Simulation summary

| compound | case | theory | zero-point vibrational energy (ZPVE) correction to the barrier height from the adsorbed state [eV] | vibrational zero-point correction to the saddle-point energy relative to the infinitely separated reactants [eV] | ZPE correction to E_ads (before reaction) [eV] | ZPE correction to the reaction energy (separated reactants → product) [eV] |
|---|---|---|---|---|---|---|
| α-cristobalite SiO2(101) surface with 4.9 single silanols/nm² | etch step (*O)2(*S)SiF + H(g) → (*O)2SiHF + *S• (H• breaking the Si-S back bond, from the Si side; S in place of one of the site's O neighbours), computational cell spanning 1.63 nm² in the surface plane | r²SCAN+rVV10 | 0.15 | 0.17 | 0.02 | 0.19 |